Calculated properties

According to r²SCAN, La2O5 [No. 15] has a formation energy of -2.59 eV per atom.
According to r²SCAN, Co2ScP2 [No. 164] has a formation energy of -0.93 eV per atom.
According to r2SCAN+rVV10, Mo14V13AuO77 [No. 146] has a formation energy of -2.09 eV per atom.
At the HSEsol level, Ni2LiSb [No. 225] shows a formation energy of -0.41 eV per atom.
According to r²SCAN, Ta8Al8Nd3Sr13O48 [No. 216] has a formation energy of -3.32 eV per atom.
According to r2SCAN+U, V2PbO7 [No. 2] has a formation energy of -1.91 eV per atom.
According to r²SCAN, Sc2OsGa [Fm-3m] has a formation energy of -0.58 eV per atom.
At the r2SCAN+rVV10 level, Pa3CsO2N4 [No. 123] shows a formation energy of -2.22 eV per atom.
At the HSEsol level, Be16Mg7Bi2Te23 [No. 1] shows a formation energy of -0.53 eV per atom.
According to HSE, VScO3 [No. 148] has a formation energy of -3.21 eV per atom.
According to r2SCAN+rVV10, Al2In3Tl3S8 [No. 9] has a formation energy of -0.83 eV per atom.
According to r²SCAN, Zr4Cu3N4S4 [No. 166] has a formation energy of -1.35 eV per atom.
According to r²SCAN, Ta4Ag3LiO12 [No. 6] has a formation energy of -2.39 eV per atom.
According to r²SCAN, Cu2AuBeZn [I4mm] has a formation energy of -0.09 eV per atom.
According to r²SCAN, Zn4Pt4NiMg [No. 2] has a formation energy of -0.60 eV per atom.
At the r²SCAN level, Zr5C4O [No. 166] shows a formation energy of -1.39 eV per atom.
According to r²SCAN, Rh3Mn4Te4 [No. 121] has a formation energy of -0.44 eV per atom.
At the r²SCAN level, Al7Ga2 [No. 166] shows a formation energy of 0.02 eV per atom.
At the r²SCAN level, AlCdLiP2 [No. 115] shows a formation energy of -0.54 eV per atom.
According to r²SCAN, Ru2PbTlO7 [No. 74] has a formation energy of -1.13 eV per atom.
According to r2SCAN+rVV10, SrZnSn2O6 [P42/nmc] has a formation energy of -2.16 eV per atom.
According to r²SCAN, Ir6Ba3KO19 [No. 146] has a formation energy of -1.43 eV per atom.
At the r2SCANh level, AlSn2NbO6 [R3] shows a formation energy of -2.37 eV per atom.
At the r²SCAN level, Tc3ReO [No. 164] shows a formation energy of -0.46 eV per atom.
At the r²SCAN level, WTaY5O12 [No. 2] shows a formation energy of -3.50 eV per atom.
At the r2SCAN+rVV10 level, ZnCdCa3As2S2 [No. 10] shows a formation energy of -1.50 eV per atom.
At the r2SCAN+rVV10 level, LiAs3O8 [No. 12] shows a formation energy of -1.45 eV per atom.
According to r2SCAN+rVV10, sulvanite NbCu3Te4 has a formation energy of -0.33 eV per atom.
At the r2SCAN+rVV10 level, Ru4HfBa6CsO18 [No. 156] shows a formation energy of -2.39 eV per atom.
According to r²SCAN, WNb4BaKO9 [No. 99] has a formation energy of -2.58 eV per atom.
At the r²SCAN level, CaCoRuSi2 [I-4m2] shows a formation energy of -0.66 eV per atom.
At the r2SCAN+rVV10 level, Na2Li7Mg3Au6In3Sn3 [P3m1] shows a formation energy of -0.45 eV per atom.